First-principles data

We ran r2SCAN+rVV10 on the reaction O-H* + RuCpEt(CO)2 → O-Ru(C5H5)(CO)2* + C2H6 (RuCpEt(CO)2 = dicarbonyl(cyclopentadienyl)(ethyl)ruthenium) at a full inhibitor layer of (dimethylamino)trimethylsilane (bound by SiMe3(NMe2) + H* → SiC3H9* + C2H7N; 2.8 per nm²), less one molecule per cell, on amorphous SiO2 with 4.1 OH per 100 Å² of surface (A = 1.45 nm² per cell) (remark: a spectator ligand has slipped on or left its metal; one patch of a glass that a learned potential made; the slab has a lower form) and found that its d(H–C) of the reacting pair at the TS is 1.43 Å, its d(Ru–O) of the reacting pair at the TS is 2.21 Å, its d(O–H) of the reacting pair at the TS is 1.20 Å and its d(Ru–C) of the reacting pair at the TS is 2.32 Å.